DFT results

According to r2SCAN, monoclinic Ba11SrLu23AgO48 [Pm] has a net magnetic moment μ of 0.00 μB/atom.

At the r2SCAN level, orthorhombic SrSF [Cmce] shows a net magnetic moment μ of 0.00 μB/atom.